## α-quartz SiO2(0001) with 9.7 geminal silanols per nm², band of the O-H stretch of hydrogen-bonded OH bonded to Si (the lower in wavenumber of 2 such; 4 modes per cell) at the reacting site before the step O-H* + HfCl4 → O-HfCl3* + HCl, 1.4 nm² cell
PBEsol results
remark: not checked against measurements; rough, from few k-points
sum of the two in-plane components of the infrared intensity per cell: 8200 km/mol

## adsorbate-free rutile-type TiO$_2$(110), ordered monolayer of the phosphonic acid C11H23O3P (R-PO(OH)2 → RPO3H* + H*, R = undec-10-enyl, H* on a surface anion), 5.23 molecules per nm², 2 per cell
rev-vdW-DF2 results
remark: this kind of calculation missed its lab check; sensitive to the slab's thickness; not every molecule is bonded to the surface; protons moved, so the layer isn't quite the equation's product
height of the monolayer's topmost atom above that of the uncoated surface, excluding hydrogen atoms: 15.3 Å

## Si (001) (2×1 phase, H-capped elsewhere), band of the Si-Cl stretch of Cl bonded to Si (one mode per cell) at the reacting site before the step Cl* + H* → HCl(g) (with one atom from each of two neighbouring top atoms that aren't dimerised (SiH-Cl and GeH-H); each site atom also has an outer H), 2.4 nm² cell
PBEsol results
remark: not checked against measurements
IR band intensity per simulation cell (electric field along the surface normal): 21 km/mol

## unsupported 6-cation-layer (010) slab cleaved from ferroelectric o-Hf$_{0.5}$Zr$_{0.5}$O$_2$ (Pca21), polar axis c, Hf and Zr in alternate planes, 2×1 cell, bare, doped with 1 Sr for Hf and 1 O vacancy per 53 Å² cell, dopants in the middle layers
r2SCAN+rVV10 results
remark: not checked against measurements; includes a lasting rearrangement of the host; the k-mesh can miss a band edge
depth of the valence band maximum below the higher of the two surface vacuum levels: 8.06 eV
ionisation energy I measured to the lower of the slab's two vacuum levels: 6.77 eV
electron affinity of the surface with the higher vacuum level: 4.77 eV
electron affinity of the surface with the lower vacuum level: 3.48 eV
computed VBM–CBM gap (counting any surface states): 3.29 eV

## MoSSe bilayer sliding from AbA BcB to AbA CaC stacking, lower layer S-Mo-Se and upper layer Se-Mo-S from the bottom, at -4% biaxial strain, sites lettered from the bottom, anions in capitals
optB86b-vdW results
remark: not checked against measurements; sensitive to the choice of valence shells
interlayer E$_{bind}$: 25.40 meV Å⁻²
sliding energy barrier: 11.83 meV per unit cell
sliding barrier per area ΔE/A: 1.425 meV Å⁻²
maximum interlayer shear stress: 402 MPa

## surface reaction CH$_3$CCHC(CH$_3$)O_ads → CH$_3$CCHCCH$_3$_ads + O_ads on CoSi$_2$(110), Co/Si termination
rev-vdW-DF2 results
C-O bond length in the transition state (breaking bond): 1.80 Å
modulus of the imaginary harmonic frequency of the transition structure on a rigid slab: 320 cm-1
Bader charge on the adsorbate in the transition state (net): -2.69 e
zero-point energy correction to the forward activation energy: -0.10 eV

## Al (space group Fm-3m), H-H pair (interstitial H), 108-site supercell, 3.61 Å apart, sharing 1 host neighbour, each H beside 4 Al
PBEsol on rescaled r2SCAN geometries results
remark: not checked against measurements
pair binding energy (positive when binding is favorable): -0.023 eV

## interstitial Ge in amorphous SiOCN containing 11% H, Fermi level at mid-gap
HSE06 on r2SCAN geometries results
remark: not checked against measurements; the glass is a bond-switching model; no lower charge was tried
thermodynamically stable charge state: 0.00 e

## HfO2 (space group Pca21), Sc on Hf's site next to interstitial H, charge -1, spin 1/2, about C1 symmetry, nucleus: O with 1 H at 1.03 Å, 1 Sc at 2.14 Å and 2 Hf at 2.18 to 2.30 Å, 1.03 Å from the atom with the most spin
HSE06 results
remark: this charge is never the stable one; the electron may be partly the host's own
¹⁷O HFC principal value A$_{ii}$ (lowest in magnitude): -79.8 MHz
¹⁷O principal hyperfine coupling constant (middle by magnitude): -80.2 MHz
largest-magnitude principal value of the ¹⁷O hyperfine tensor: -127 MHz
core contribution to the ¹⁷O Fermi contact term: 11.6 MHz

## Cu(100) without adsorbates, one impact of a neutral 25 eV Ar atom, incident along the normal, on a line that passes 0.95 Å from Cu at the top and 1.75 Å from Cu at the top, slab at 0 K
RPBE molecular dynamics results
remark: not checked against measurements; one trajectory, not a mean
maximum depth d$_{max}$ of Ar below the topmost host atom (negative above it): -0.49 Å
greatest recoil energy of any of the slab's atoms: 9.23 eV

## aqueous cleavage of the Zn-O bond of Zn(OH)(H2O)2-OIn(OH)2(H2O) (a cluster model of an oxide of In, Ga, Zn or Sn, such as IGZO or ITO) by H2O2 (keeping its O-O bond), 3 further explicit waters, etchant at 1 mol/L, a path on which the metal first binds the new group
ωB97M-V/SMD//B3LYP-D4 results
remark: this method missed its lab check; includes the metal's uptake of water; the metal may hold too few waters; forms with a further bridge, which can be much lower, were left out
ΔE$_{elec}$ of TS1 (Zn-O formation) vs. separated reactants: -67.7 kJ/mol
first-intermediate electronic energy (after the metal binds a new group other than water, before bond cleavage) referenced to the reactants at infinite separation: -71.5 kJ/mol
electronic energy ΔE of the second TS (transfer of H) measured from the separated reactants: -70.5 kJ/mol
ΔE$_{el}$ of INT2 vs. separated reactants (scissile bond intact, new non-aqua ligand on the metal): -78.5 kJ/mol
ΔE(TS3, Zn–O cleavage) relative to isolated reactants: -43.9 kJ/mol

## ZrN (zirconium(III) nitride) (space group Fm$\bar{3}$m, cubic), in shear on (110) along [1-10], other stresses relaxed
r²SCAN results
elastic strain energy per atom at a shear strain of 1.4%: 1.6 meV per atom
elastic strain energy per atom at a shear strain of 3.5%: 9.7 meV per atom
elastic strain energy per atom at a shear strain of 7%: 38.6 meV per atom
elastic strain energy per atom at a shear strain of 10.5%: 85.0 meV per atom

## the reaction N2O* → NO* + N* on Ru(0001) precovered with 0.6 cymene per nm², 1.59 nm² cell, cymene: p-cymene
optB88-vdW//rev-vdW-DF2 results
remark: not checked against measurements
ΔE of reaction with adsorbates at infinite separation: -2.25 eV

## oxidation of the Si–Ge bond in the SiGe cluster model SiF$_3$-Ge(GeH$_3$)$_3$ by H$_2$O$_2$ in aqueous solution, 3 further explicit waters, etchant at 1 mol/L, multistep oxidation
ωB97M-V/SMD//B3LYP-D4 results
remark: this method missed its lab check; ωB97M-V's barriers for Ge and SiGe are far above those from measured etch rates
Δ‡G at 25 °C (greatest increase from the reactants or any preceding local minimum): 67.8 kJ/mol
decadic logarithm of the Eyring–Polanyi rate per bond in s⁻¹ at 25 °C with etchant at 1 mol dm⁻³: 0.9
Eyring log(k$_2$/M⁻¹ s⁻¹) per bond at 25 °C and infinite dilution: 0.9

## complex of Rh(C$_2$H$_5$)$_2$Cl with Zn(C$_2$H$_5$)Cl formed when Rh(C$_2$H$_5$)Cl$_2$ and Zn(C$_2$H$_5$)$_2$ exchange ligands in the gas phase, singlet
r2SCAN-D4//ωB97X-D3(BJ) results
remark: not checked against measurements; a ground state's spin is unsure
enthalpy relative to the separated reactants at 298 K: -248.3 kJ/mol

## amorphous 1:3:6 indium-gallium-zinc oxide, O atom (bonded to 1 In, 1 Ga and 1 Zn; 3.15 Å from the defect) at interstitial H (charge -1; as H on metal; nearest metals Zn at 1.7 Å, Ga at 1.9 Å, Ga at 2.8 Å, In at 2.8 Å and Zn at 2.9 Å)
r²SCAN results
remark: not checked against measurements; a learned potential made the glass; usually not the lowest form at this charge; without the cell's charged background, about 0.2 eV higher per unit of positive charge; with the core hole its sign may differ
initial-state ΔBE(O 1s) vs. the O mean in the defect-free film: -0.34 eV
initial-state ΔBE(O 1s) vs. the same atom without the defect: 0.01 eV

## bare Ag(111), ordered monolayer of the sulfonic acid C6H6O3S (R-SO3H → RSO3* + ½ H2, R = phenyl)
BEEF-vdW on rev-vdW-DF2 geometries results
remark: this kind of calculation missed its lab check
most favourable monolayer density in terms of energy per molecule (of 3.47, 3.97 and 4.63): 4.63 molecules/nm²

## pristine AlN(10$\bar{1}$0), surface Al atom (bonded to 3 N, and to Cl of the adsorbate; level with the adsorbate-free surface's top heavy atom) beside intact adsorbed SiHCl3, coverage 1.08 per nm²
PBEsol ΔSCF on r2SCAN+rVV10 geometries results
remark: its lab check passed, but had no case like this; partly dissociated, with a bond stretched by over 18%; at best metastable, as a reacted form is lower
aluminum 2p3/2 core-electron binding energy shift (ΔCEBE) from the same level in the substrate: 0.46 eV

## clean α-Al$_2$O$_3$(0001) surface, band of the rock of CH3 bonded to Si (the highest in wavenumber of 4 such; 3 modes per cell) at the reacting site after the step SiMe3Cl → SiMe3* + Cl*, 1.4 nm² cell
PBEsol results
remark: such values missed their lab check in r2SCAN+rVV10; other bonds also changed, which the equation doesn't show; the product may have lower forms
intensity-weighted centroid of the harmonic frequencies: 830 cm-1

## OH-terminated m-ZrO$_2$(001) (7.5 bridging OH nm⁻²), O atom (in C5H7O2; bonded to C; accepting 2 H bonds from O) of reacted acetylacetone (enol) (split into C5H7O2 (on Zr) and H (on O)), coverage 0.93 per nm²
PBEsol ΔSCF on r2SCAN+rVV10 geometries results
remark: its lab check passed, but had no case like this; other products may be lower
O 1s binding energy (referenced to the vacuum level of the adsorbate-free surface, calibrated to one measured line): 536.14 eV
oxygen 1s core-electron binding energy shift (ΔCEBE) from the same level in the substrate: 1.01 eV

## adsorbed Al(CH$_3$)$_2$ on Al$_3$Sc(111) (mixed Al/Sc termination, Cl precoverage 8.6 nm⁻²), 1.16 nm² cell
rev-vdW-DF2 results
remark: the layer rearranges into a higher form than its reference, and a lower one may exist
Al-C bond length of the adsorbed species: 1.95 Å
C-H bond length of the adsorbed species: 1.10 Å

## antiparallel bilayer of WSi2N4 sliding from AbBcBbA BaAcAaB to AbBcBbA CbBaBbC stacking, sites lettered from the bottom, anions in capitals
rev-vdW-DF2 results
remark: not checked against measurements; this method probably binds layers somewhat too strongly
interlayer binding energy (in AbBcBbA BaAcAaB stacking): 25.94 meV/Å²
sliding barrier (out of AbBcBbA BaAcAaB stacking): 39.68 meV per unit cell
sliding barrier per area (out of AbBcBbA BaAcAaB stacking): 5.415 meV/Å²
sliding barrier (out of AbBcBbA CbBaBbC stacking): 0.54 meV per unit cell

## gaseous ZrCl(NH2)2, name: diamidochlorozirconium
G0W0@ωB97X-D3(BJ)//ωB97X-D3(BJ) results
remark: not checked against measurements
binding energy of occupied level 1, counted from the highest, with levels of like energy grouped: 6.5 eV
binding energy of occupied level 2, counted from the highest, with levels of like energy grouped: 10.0 eV
binding energy of occupied level 3, counted from the highest, with levels of like energy grouped: 10.2 eV
binding energy of occupied level 4, counted from the highest, with levels of like energy grouped: 11.4 eV
binding energy of occupied level 5, counted from the highest, with levels of like energy grouped: 12.1 eV
binding energy of occupied level 6, counted from the highest, with levels of like energy grouped: 13.1 eV

## amorphous Ga-Zn mixed oxide with a molar Ga-to-Zn ratio of 2:1, O atom (bonded to 1 Ga and 2 Zn; to 1 Ga and 3 Zn without the defect; 2.95 Å from the defect) at an O vacancy (charge +2; the missing O was bonded to 2 Ga and 1 Zn; nearest metals Zn at 2.4 Å, Ga at 2.5 Å, Ga at 2.8 Å, Ga at 2.9 Å and Zn at 3.3 Å)
r²SCAN results
remark: such values missed their lab check; a learned potential made the glass
electric quadrupole coupling constant C_Q of the O-17 nucleus: 4.81 MHz
quadrupolar asymmetry: 0.48

## near-interfacial O_i defect in an a-HfO$_2$/a-In$_3$GaZn$_2$O$_8$ stack, 4.3 Å into the amorphous In3GaZn2O8 from interface 2, bonded to 1 In + 2 O at charge +2, bonded to 3 In + 1 Zn at charge -2
HSE06 results
remark: one site in one model; a metastable level; not converged with the cell's size; its depth differs with its charge; this method missed its lab check
thermodynamic charge-state transition energy (+2/+1) measured from the valence band top of amorphous In$_3$GaZn$_2$O$_8$: 1.10 eV
trap depth below the conduction band of amorphous In$_3$GaZn$_2$O$_8$, +2/+1 transition: 1.16 eV
thermodynamic charge-state transition energy (+2/+1) measured from the valence band top of amorphous HfO$_2$: 1.24 eV
trap depth below the conduction band of amorphous HfO$_2$, +2/+1 transition: 4.32 eV

## the product complex of the gas-phase silylation Sc(N(CH3)2)3 + Si2H6 → Sc(N(CH3)2)2(SiH3) + SiH3N(CH3)2, singlet
PBE0-D3(BJ)//ωB97X-D3(BJ) results
remark: not checked against measurements
enthalpy relative to the separated reactants at 298 K: -76.0 kJ/mol

## near-interfacial O_i defect in an a-HfO$_2$/a-Al$_2$O$_3$ stack, 0.9 Å into the amorphous HfO2 from interface 1, bonded to 1 Hf + 1 O at charge +2, bonded to 2 Al + 1 Hf at charge -2
HSE06 results
remark: one site in one model; this method missed its lab check
Fermi contact coupling of 17O at the atom carrying the most spin, charge state +2: -42.9 MHz

## rutile germanium(IV) oxide, $\mathrm{H_{i}}$-$\mathrm{Al_{Ge}}$, charge 0, C1 symmetry, atom: the defect's H, with 1 O as neighbours
r²SCAN results
H···O distance to the nearest acceptor that the O–H bond points toward: 1.97 Å
O···O separation in the O–H···O contact with the nearest acceptor that the bond faces: 2.94 Å
O-H···O angle to the nearest acceptor that the O-H bond points toward: 170 °

## β-Si$_3$N$_4$(0001) surface terminated with 6.0 NH$_2$ and 6.0 NH per nm², loss peak (mostly the scissor of NH2 bonded to Si) in the infrared difference spectrum (after less before, reacting groups only, field normal to the surface, 20 cm-1 line width) of the step N-H* + RuCp2 → N-Ru(C5H5)* + CpH, 1.5 nm² cell
r2SCAN+rVV10 results
remark: not checked against measurements; the product may have lower forms
IR intensity loss per cell (equivalent single line of the same peak height): 94 km/mol

## monoclinic ZrO$_2$ (P21/c) alloyed with Ga and V at 3.12% and 3.12% of the metal sites, respectively, stress-free, one quasi-random Zr30GaVO64 cell
LDA results
average clamped static dielectric constant: 21.0
minimum principal value of the static relative permittivity tensor at fixed strain: 16.8
intermediate principal value of the clamped static dielectric tensor: 22.1
ε$_{max}$^S (static, largest principal value): 24.2

## 3R-moly disulfide, $\mathrm{Ca_{Mo}}$
DD-RSH-CAM results
remark: a further charge may be stable
maximum stable charge state, q$_{max}$: 0.00 e

## NH$_2$/H-terminated GaN(10$\bar{1}$0) (NH$_2$ on every top Ga, H on every top N) with 2.0 HF nm⁻² adsorbed, 0.99 nm² cell
r2SCAN+rVV10 results
remark: from a provisional projection
mean ICOHP for H-N pairs where the added H binds to 1 N: -8.77 eV
average H–N ICOBI of added H atoms coordinated to 1 N: 0.90